{"formula": "Eu2Co12P7", "sg": "P-6, No. 174", "xc": "DFT-r2SCAN", "band centre from the Fermi level (filled shells, P 3p) [eV]": -5.24}
{"formula": "ThRu2SiC", "sg": "Cmcm", "xc": "DFT-r2SCAN", "band centre from the Fermi level (filled shells, Si 3p) [eV]": -3.66, "electrons per atom (filled shells, C 2p)": 2.9, "band centre from the Fermi level (filled shells, C 2p) [eV]": -4.46}
{"formula": "Mg3In4Bi5", "sg": "C2/m", "xc": "r²SCAN+rVV10", "band centre from the Fermi level (filled shells, Bi 6p) [eV]": -2.60}
{"formula": "EuPdP", "sg": "P6_3/mmc, No. 194", "xc": "DFT-r2SCAN", "band centre from the Fermi level (filled shells, P 3p) [eV]": -2.99}
{"formula": "La2GeSe", "sg": "Pmmn, No. 59", "xc": "r²SCAN+rVV10", "band centre from the Fermi level (filled shells, Ge 4p) [eV]": -0.84, "electrons per atom (filled shells, Se 4p)": 4.6, "band centre from the Fermi level (filled shells, Se 4p) [eV]": -3.51}
{"formula": "TiSbS4", "sg": "C2/m, No. 12", "xc": "r²SCAN+rVV10", "band centre from the Fermi level (filled shells, S 3p) [eV]": -3.00}
{"formula": "Rh4InBi12", "sg": "Im-3, No. 204", "xc": "r²SCAN+rVV10", "band centre from the Fermi level (filled shells, Bi 6s) [eV]": -11.13, "electrons per atom (filled shells, Bi 6p)": 3.1, "band centre from the Fermi level (filled shells, Bi 6p) [eV]": -3.03}
{"formula": "Np3(SH)S5", "sg": "Cmc21", "xc": "DFT-r2SCAN", "band centre from the Fermi level (filled shells, S 3p) [eV]": -2.89}
{"formula": "Sc3TiC2S2", "sg": "P3m1, No. 156", "xc": "DFT-r2SCAN", "band centre from the Fermi level (filled shells, S 3p) [eV]": -4.45}
{"formula": "Ni3InTe2", "sg": "I4/mmm", "xc": "DFT-r2SCAN", "band centre from the Fermi level (filled shells, Te 5s) [eV]": -12.54, "electrons per atom (filled shells, Te 5p)": 4.3, "band centre from the Fermi level (filled shells, Te 5p) [eV]": -4.42}
{"formula": "RbCuPaTe4", "sg": "P2_1/m, No. 11", "xc": "r²SCAN+rVV10", "band centre from the Fermi level (filled shells, Pa 5f) [eV]": -1.51, "electrons per atom (filled shells, Te 5s)": 1.7, "band centre from the Fermi level (filled shells, Te 5s) [eV]": -11.22, "electrons per atom (filled shells, Te 5p)": 4.4, "band centre from the Fermi level (filled shells, Te 5p) [eV]": -2.80}
{"formula": "SrLa2SnC", "sg": "P4/mmm, No. 123", "xc": "DFT-r2SCAN", "band centre from the Fermi level (filled shells, Sn 5p) [eV]": -1.31, "electrons per atom (filled shells, C 2p)": 3.4, "band centre from the Fermi level (filled shells, C 2p) [eV]": -1.43}
{"formula": "RbMgSnTe3", "sg": "P2_1/m, No. 11", "xc": "r²SCAN+rVV10", "band centre from the Fermi level (filled shells, Te 5s) [eV]": -10.85, "electrons per atom (filled shells, Te 5p)": 4.8, "band centre from the Fermi level (filled shells, Te 5p) [eV]": -2.19}
{"formula": "UAsTe", "sg": "P4/nmm, No. 129", "xc": "r²SCAN+rVV10", "band centre from the Fermi level (filled shells, As 4p) [eV]": -2.82, "electrons per atom (filled shells, Te 5s)": 1.6, "band centre from the Fermi level (filled shells, Te 5s) [eV]": -11.19, "electrons per atom (filled shells, Te 5p)": 4.2, "band centre from the Fermi level (filled shells, Te 5p) [eV]": -2.89}
{"formula": "SrGaSb", "sg": "Pnma, No. 62", "xc": "r²SCAN+rVV10", "band centre from the Fermi level (filled shells, Sb 5p) [eV]": -2.20}
{"formula": "SnNb6S8", "sg": "P-3, No. 147", "xc": "DFT-r2SCAN", "band centre from the Fermi level (filled shells, S 3p) [eV]": -4.75}
{"formula": "La6Bi3AsTe2", "sg": "C2/m, No. 12", "xc": "r²SCAN+rVV10", "band centre from the Fermi level (filled shells, Bi 6p) [eV]": -2.18, "electrons per atom (filled shells, As 4s)": 1.5, "band centre from the Fermi level (filled shells, As 4s) [eV]": -10.47, "electrons per atom (filled shells, As 4p)": 3.8, "band centre from the Fermi level (filled shells, As 4p) [eV]": -2.57, "electrons per atom (filled shells, Te 5s)": 1.6}
{"formula": "La4P3Se", "sg": "Cmmm, No. 65", "xc": "r²SCAN+rVV10", "band centre from the Fermi level (filled shells, Se 4p) [eV]": -3.99}
{"formula": "Yb2Co2SiC", "sg": "Immm", "xc": "DFT-r2SCAN", "band centre from the Fermi level (filled shells, Si 3p) [eV]": -3.35, "electrons per atom (filled shells, C 2p)": 3.3, "band centre from the Fermi level (filled shells, C 2p) [eV]": -3.87}
{"formula": "LaMo6Se8", "sg": "R-3", "xc": "DFT-r2SCAN", "band centre from the Fermi level (filled shells, Se 4p) [eV]": -3.51}
{"formula": "Y8GaP3Te4", "sg": "R-3m", "xc": "r²SCAN+rVV10", "band centre from the Fermi level (filled shells, P 3p) [eV]": -3.21, "electrons per atom (filled shells, Te 5s)": 1.6, "band centre from the Fermi level (filled shells, Te 5s) [eV]": -12.28, "electrons per atom (filled shells, Te 5p)": 4.6, "band centre from the Fermi level (filled shells, Te 5p) [eV]": -3.89}
{"formula": "SmAuAs2", "sg": "Cmce, No. 64", "xc": "DFT-r2SCAN", "band centre from the Fermi level (filled shells, As 4p) [eV]": -3.03}
{"formula": "AlTeS2", "sg": "R-3m, No. 166", "xc": "DFT-r2SCAN", "band centre from the Fermi level (filled shells, S 3p) [eV]": -4.40}
{"formula": "Sc3As2P", "sg": "P-3m1, No. 164", "xc": "DFT-r2SCAN", "band centre from the Fermi level (filled shells, P 3p) [eV]": -2.74}
{"formula": "SrLa6Te8", "sg": "Fm-3m, No. 225", "xc": "r²SCAN+rVV10", "band centre from the Fermi level (filled shells, Te 5p) [eV]": -3.48}
{"formula": "LaZrAs2", "sg": "R-3m", "xc": "DFT-r2SCAN", "band centre from the Fermi level (filled shells, As 4s) [eV]": -11.04, "electrons per atom (filled shells, As 4p)": 3.8, "band centre from the Fermi level (filled shells, As 4p) [eV]": -3.11}
{"formula": "RbLuCuTe3", "sg": "Cmcm", "xc": "r²SCAN+rVV10", "band centre from the Fermi level (filled shells, Cu 3d) [eV]": -2.21, "electrons per atom (filled shells, Te 5s)": 1.8, "band centre from the Fermi level (filled shells, Te 5s) [eV]": -10.48, "electrons per atom (filled shells, Te 5p)": 4.7, "band centre from the Fermi level (filled shells, Te 5p) [eV]": -1.96}
{"formula": "Y4ZnC2S", "sg": "P-6m2, No. 187", "xc": "DFT-r2SCAN", "band centre from the Fermi level (filled shells, S 3p) [eV]": -3.90}
{"formula": "EuPtAs", "sg": "I4_1md, No. 109", "xc": "DFT-r2SCAN", "band centre from the Fermi level (filled shells, As 4s) [eV]": -11.64, "electrons per atom (filled shells, As 4p)": 3.6, "band centre from the Fermi level (filled shells, As 4p) [eV]": -3.58}
{"formula": "HfZr3C2S2", "sg": "P3m1", "xc": "DFT-r2SCAN", "band centre from the Fermi level (filled shells, S 3p) [eV]": -5.32}
{"formula": "SnBi2Se", "sg": "P2_1/m, No. 11", "xc": "r²SCAN+rVV10", "band centre from the Fermi level (filled shells, Bi 6p) [eV]": -2.81, "electrons per atom (filled shells, Se 4p)": 4.5, "band centre from the Fermi level (filled shells, Se 4p) [eV]": -3.33}
{"formula": "La4SbTeS2", "sg": "Imma", "xc": "r²SCAN+rVV10", "band centre from the Fermi level (filled shells, S 3p) [eV]": -4.63}